First-principles data

r2SCAN+rVV10 on rescaled r2SCAN geometries run on ruthenium monosilicide (space group Pm-3m), He_{i}, helium pressure of 1 bar, provided no compound is formed (remark: not checked against measurements) finished: log10 of the helium solubility (atoms per host atom) at 100 °C = -89.6, log10 of the helium solubility (atoms per host atom) at 400 °C = -52.3, log10 of the helium solubility (atoms per host atom) at 800 °C = -35.0
PBEsol on rescaled r2SCAN geometries run on niobium trialuminide (space group I4/mmm), He_{i}, helium pressure of 1 bar, provided no compound is formed (remark: not checked against measurements) finished: log10 of the helium solubility (atoms per host atom) at 100 °C = -56.0, log10 of the helium solubility (atoms per host atom) at 400 °C = -34.0, log10 of the helium solubility (atoms per host atom) at 800 °C = -23.8
RPBE on rescaled r2SCAN geometries run on tantalum (space group P4_2/mnm), He_{i}, helium pressure of 1 bar, provided no compound is formed (remark: not checked against measurements) finished: log10 of the helium solubility (atoms per host atom) at 100 °C = -52.2, log10 of the helium solubility (atoms per host atom) at 400 °C = -31.8, log10 of the helium solubility (atoms per host atom) at 800 °C = -22.3
r2SCAN+rVV10 on rescaled r2SCAN geometries run on Pd2Si (space group P-62m), interstitial He, under 1 bar of He, if no compound forms (remark: not checked against measurements) finished: log10 of the helium solubility (atoms per host atom) at 100 °C = -39.1, log10 of the helium solubility (atoms per host atom) at 400 °C = -24.7, log10 of the helium solubility (atoms per host atom) at 800 °C = -17.9